Calculated properties

amorphous In-Ga mixed oxide with a molar In-to-Ga ratio of 1:5, Ga atom (neighbours O at 1.85, 1.89, 1.93, 1.97 and 2.00 Å; nearest metal Ga at 2.91 Å), defect-free quenched configuration #8 by r2SCAN ΔSCF (remark: not checked against measurements; a learned potential made the glass) => gallium 2p core-level binding energy minus its mean value in the film without defects -0.02 eV
amorphous Ga-Zn mixed oxide with a molar Ga-to-Zn ratio of 2:1, Ga atom (neighbours O at 1.93, 1.97, 1.98, 2.02 and 2.19 Å; H at 1.67 Å; nearest metal Ga at 2.81 Å; 1.67 Å from the defect) at interstitial H (charge -1; as H on metal; nearest metals Ga at 1.7 Å, Zn at 1.8 Å, Ga at 2.2 Å, Zn at 3.0 Å and Ga at 3.1 Å) by HSE06 ΔSCF on r2SCAN geometries (remark: not checked against measurements; a learned potential made the glass; usually not the lowest form at this charge; without the cell's charged background, about 0.2 eV higher per unit of positive charge) => gallium 2p core-level binding energy minus its mean value in the film without defects -1.06 eV
amorphous Ga-Zn mixed oxide with a molar Ga-to-Zn ratio of 5:1, Ga atom (with a share of the trapped electrons; neighbours O at 1.89, 1.90 and 1.93 Å; nearest metal Ga at 2.63 Å; 1.65 Å from the defect) at an O vacancy (charge 0; the missing O was bonded to 3 Ga; nearest metals Ga at 1.6 Å, Ga at 1.7 Å, Ga at 2.3 Å, Ga at 3.2 Å and Ga at 3.3 Å) by HSE06 ΔSCF on r2SCAN geometries (remark: not checked against measurements; a learned potential made the glass; includes a lasting rearrangement of the glass) => gallium 2p core-level binding energy minus its mean value in the film without defects -0.31 eV
alpha-GaN, substitutional Sc on the Ga site, charge 0, atom: Ga with 4 N at 1.94 to 1.97 Å, 5.1 Å from the defect by r2SCAN ΔSCF (remark: such values missed their lab check, which had only other elements) => Ga 2p core-level shift relative to the perfect crystal 0.06 eV, initial-state contribution to the Ga 2p core-level shift relative to the perfect crystal 0.06 eV, screening contribution to the Ga 2p binding-energy shift with respect to the pristine crystal 0.00 eV
zinc-blende GaP (F-43m), complex of substitutional N on the P site and substitutional O on the P site, charge -1, atom: Ga with 1 O at 2.02 Å, 2 P at 2.43 to 2.46 Å and 1 Ga at 2.62 Å, 2.0 Å from the defect by PBEsol ΔSCF on r2SCAN geometries (remark: such values missed their lab check, which had only other elements; one k-point can split like atoms by about 0.3 eV) => Ga 2p core-level shift relative to the perfect crystal -0.38 eV
In-Ga-Zn oxide (amorphous, 3:2:1 metal atomic ratio), Ga atom (neighbours O at 1.88, 1.89, 1.90, 2.04 and 2.09 Å; nearest metal In at 3.13 Å; 2.39 Å from the defect) at interstitial H (charge +1; as a hydroxyl; nearest metals Zn at 2.3 Å, Ga at 2.4 Å, In at 2.6 Å, Ga at 3.0 Å and In at 3.0 Å) by r2SCAN ΔSCF (remark: not checked against measurements; a learned potential made the glass; without the cell's charged background, about 0.2 eV higher per unit of positive charge) => gallium 2p core-level binding energy minus its mean value in the film without defects 0.21 eV
amorphous Ga2O3, Ga atom (with a share of the trapped electrons; neighbours O at 1.91, 1.91 and 1.94 Å; nearest metal Ga at 2.45 Å; 1.66 Å from the defect) at an O vacancy holding one H (charge -1; as H on metal; the missing O was bonded to 3 Ga; nearest metals Ga at 1.5 Å, Ga at 1.7 Å, Ga at 2.0 Å, Ga at 3.1 Å and Ga at 3.3 Å) by HSE06 ΔSCF on r2SCAN geometries (remark: not checked against measurements; a learned potential made the glass; metals trap two of the electrons; without the cell's charged background, about 0.2 eV higher per unit of positive charge) => gallium 2p core-level binding energy minus its mean value in the film without defects -0.75 eV
a-Al2O3/a-InGa3Zn2O8 stack, Ga atom (bonded to 4 O at 1.85 to 1.97 Å; 3.0 Å from the defect's centre; 0.1 Å into the amorphous Al2O3 from the interface) at an O vacancy (charge +2; 1.9 Å into the amorphous Al2O3 from the interface) in a stack by r2SCAN ΔSCF on HSE06 geometries (remark: atoms' shifts narrowly missed their lab check; one small model of the interface; includes this model's interface dipole) => Ga 2p core-electron binding energy shift (ΔCEBE), zeroed at the interior average of the amorphous InGa3Zn2O8 film without the defect 1.23 eV